Compound, System, Method, Remark, "Segregation energy at the most favorable segregation site, referenced to the lowest-energy bulk Mo site (negative means segregation is favorable) [eV]"
Sc at the grain boundary of a Σ3 (110) twist bicrystal of bcc Mo, boundary loaded with 1.19 solute atoms per nm², DFT (PBEsol), the same calculation in r2SCAN missed its lab check; the solute's site lies off the boundary plane, 0.15